Within harmonic transition-state theory on r2SCAN+rVV10//rev-vdW-DF2, the bond scission of adsorbed CCHCHCHC that gives CCHCCHC* and H* on ruthenium (0001) (remark: the same calculation in rev-vdW-DF2 missed its lab check on barriers) is found to have a log10 of the forward rate constant in s⁻¹ at 200 °C of 2.3, a log10 of the forward rate constant in s⁻¹ at 300 °C of 4.2, a log10 of the forward rate constant in s⁻¹ at 400 °C of 5.6 and a log10 of the backward rate constant in site⁻¹ s⁻¹ at 300 °C and unit coverages of 7.7.